Q: What does RPBE//r2SCAN+rVV10 give for the etch step H2O2(g) → H2O (near the surface, with no covalent bond to it) + O (on the site's neighbour Si and a further Si), with the surface's Si-Si and P-Si parted (the first reaction of H2O2 near the Si-Si back bond of (*Si)2(*SiH)SiH; doped with P; P in place of a subsurface Si, two bonds from the site) on hydrogen-passivated Si(100)-2×1 surface with one hydrogen atom on each dimer atom (1.18 nm² surface cell) (remark: r2SCAN+rVV10 missed its lab check on barriers; a state is metallic, and so sensitive to the k-mesh; another bond may react more easily; for very heavy doping, and the dopant's effect is uncertain by about 0.1 eV)?
A: The barrier height ΔE‡ above the adsorbed pre-reaction complex is 0.22 eV, the barrier height relative to the separated reactants is 0.36 eV, the back-reaction barrier is 3.76 eV and the overall energy barrier (largest rise from any state to a later one) is 0.36 eV.

Task: estimate the rev-vdW-DF2 on r2SCAN+rVV10 geometries result for the reaction Si-O + NH3 → Si-NH2 + H-O of one molecule with one Si-O bond in amorphous SiO2 (densified) (attack at the Si of one SiO4 unit, 1.62 Å bond taken as typical, leaving O shared by 2 Si with a bridging angle of 137°) (remark: barely checked against measurements; the glass is a bond-switching model; other bonds change too; probably about 0.2 eV too low, to judge by coupled cluster on molecules; includes the molecule's move from another atom, where it may react more easily; the attacked bond doesn't fully break).
Answer: E_a (from the molecule's lowest state next to the bond) 2.25 eV

Q: What does r2SCAN+rVV10 give for the reaction MeOH → OMe* + H* (dissociative adsorption) on adsorbate-free monoclinic WO3(001) (1.08 nm² surface cell) (remark: this method missed its lab check on barriers; the saddle may be that of another motion)?
A: The ΔE‡ (from the adsorbed state) is 1.12 eV, the transition state energy with respect to the isolated reactants is -0.24 eV and the reverse barrier height E_b,rev is 0.02 eV.

Task: estimate the rev-vdW-DF2//r2SCAN+rVV10 result for the reaction O-H* + Sn(NMe2)4 → O-Sn(NMe2)3* + HNMe2 (first ligand exchange) on hydroxylated wurtzite ZnO(10-10), with 3.0 terminal OH, 3.0 bridging OH and 3.0 H2O per nm² (1.34 nm² cell) (remark: r2SCAN+rVV10 missed its lab check on barriers; a barrierless path may exist).
Answer: ΔE‡ (from the adsorbed state) 0.00 eV, transition state energy with respect to the isolated reactants -1.03 eV, reverse activation barrier measured from the adsorbed final state 0.10 eV and maximum uphill energy along the full pathway through desorption, from any state to any later one 0.31 eV